Calculated properties

L12 Fe3Pt in Pm-3m, Mn substituting for Fe, 1 in 24; DFT-HSE06; total magnetization of the cell 79.03 Bohr magnetons
orthorhombic Sr₂SiO₄ in Fddd; r2SCAN+D3(BJ)-ATM; electron band mass 0.43 m0
Cr3Si-type Nb₃Al, Cd_Al, 25% Cd; DFT-HSE06; average DOS within approximately ±0.4 eV of the Fermi level 0.949 states/eV per atom
monoclinic TaMoCuAl₈ in Cm, neutral V_Al (next to 8 Al, 1 Mo and 3 Ta), 33-atom cell; r2SCAN-L; average DOS within approximately ±0.4 eV of the Fermi level 0.322 states/eV per atom
orthorhombic Ti₃B₃N in Cmcm, (001)-oriented surface, 6.0 Å film; PET-MAD-S 1.6 (machine-learned potential); specific surface energy 3.5 J/m2
orthorhombic ZnSnN₂ in Pna2₁, (100)-oriented surface, 8.8 Å film; HSE12s; calculated bandgap 0.9 eV
monoclinic TiMo₂Al₈ in Cm, Cr_Mo (next to 12 Al), 1 in 10; SevenNet-l3i5 (machine-learned potential); substitution energy E_sub 0.6 eV
trigonal ScHf₃C₂S₂ in P3m1; r2SCAN+D3(BJ)-ATM+SOC (remark: doubtful: it includes the strain energy of another functional's geometry); E_form -1.6 eV/atom
hexagonal Sc₆PtSeS in P6̄; HSEsol; average DOS within approximately ±0.4 eV of the Fermi level 0.714 states/eV per atom; largest normal-mode wavenumber at the simulation cell's Brillouin-zone center 283.6 cm^-1; energy of mixing ΔE_mix (reference states: Sc₆PtSe₂ and Sc₆PtS₂, both in space group P6̄2m) 1.364 meV per atom
orthorhombic ordered BaSn₀.₅Ge₀.₅ in Amm2, (010)-oriented surface, 10.3 Å film; DFT-r2SCAN; workfunction 2.8 eV
tetragonal AgIn₂PSe₂ in I4̄m2, (100)-oriented surface, 4.2 Å film; DFT-HSE06; calculated direct gap Eg,dir 1.166 eV
tetragonal Co₃Ni in I4/mmm, Ga_Co (site 2 of 2), 1 in 24; DFT-PBEsol; substitution energy E_sub -0.7 eV